At the r2SCAN level, SrLaInO$_{4}$ (Pca2$_{1}$) shows a shortest In–O bond length of 2.15 Å, a shortest La–O bond length of 2.38 Å and a shortest Sr–O bond length of 2.41 Å.
According to r2SCAN+rVV10, C$_{4}$H$_{3}$NO$_{4}$S$_{4}$ (P2$_{1}$/c) has a shortest H–O bond length of 1.01 Å, a shortest C–H bond length of 1.08 Å, a C–C nearest-neighbor distance of 1.38 Å, a shortest O–S bond length of 1.45 Å, a shortest N–S bond length of 1.60 Å and a shortest C–S bond length of 1.69 Å.
According to r2SCAN, Mo$_{2}$PdPt$_{3}$ (Pmm2) has a shortest Pd–Pt bond length of 2.70 Å, a Pt–Pt nearest-neighbor distance of 2.73 Å, a shortest Mo–Pt bond length of 2.75 Å and a Mo–Mo nearest-neighbor distance of 2.76 Å.
According to r2SCAN+U, K$_{2}$CuNiO$_{4}$ (Fdd2) has a shortest Ni–O bond length of 1.78 Å, a shortest Cu–O bond length of 1.81 Å and a shortest K–O bond length of 2.53 Å.
According to r2SCAN, BaLa$_{3}$In$_{2}$ (Pm) has a shortest La–In bond length of 3.21 Å, a La–La nearest-neighbor distance of 3.42 Å and a shortest Ba–In bond length of 3.58 Å.
According to r2SCAN, Hf$_{3}$Pd$_{2}$Zn$_{3}$ (P$\bar{6}$2m) has a Zn–Zn nearest-neighbor distance of 2.71 Å and a shortest Hf–Pd bond length of 2.72 Å.
According to r2SCAN+rVV10, BiSe$_{2}$ (C2/m) has a Se–Se nearest-neighbor distance of 2.33 Å and a shortest Bi–Se bond length of 2.88 Å.
At the r2SCAN level, CrFe$_{3}$Ir$_{4}$ (I4/mmm) shows a shortest Fe–Ir bond length of 2.59 Å and a shortest Cr–Ir bond length of 2.64 Å.